Simulation summary

SnSO4 (stannous sulfate) (P-1, triclinic), conduction-band electrons by HSE06 with spin–orbit coupling => peak τ-scaled power factor σS²/τ at 300 K 7.5 ×10¹⁰ W/(m K² s), peak τ-scaled power factor σS²/τ at 600 K 24 ×10¹⁰ W/(m K² s), peak τ-scaled power factor σS²/τ at 900 K 41 ×10¹⁰ W/(m K² s)
Ba3V4O13 (C2/c), holes by HSE06 with spin–orbit coupling (remark: The holes are so heavy that they may hop rather than move in bands, which the calculation assumes) => peak τ-scaled power factor σS²/τ at 300 K 9.5 ×10¹⁰ W/(m K² s), peak τ-scaled power factor σS²/τ at 600 K 8.1 ×10¹⁰ W/(m K² s), peak τ-scaled power factor σS²/τ at 900 K 7.2 ×10¹⁰ W/(m K² s)
Ga4As3N (P-43m, cubic), hole transport by HSE06 with spin–orbit coupling => peak τ-scaled power factor σS²/τ at 300 K 15 ×10¹⁰ W/(m K² s), peak τ-scaled power factor σS²/τ at 600 K 57 ×10¹⁰ W/(m K² s), peak τ-scaled power factor σS²/τ at 900 K 100 ×10¹⁰ W/(m K² s)
NaCl-type samarium bismuthide, conduction-band electrons by HSE06 => peak τ-scaled power factor σS²/τ at 300 K 0.98 ×10¹⁰ W/(m K² s), peak τ-scaled power factor σS²/τ at 600 K 3.8 ×10¹⁰ W/(m K² s), peak τ-scaled power factor σS²/τ at 900 K 8.4 ×10¹⁰ W/(m K² s)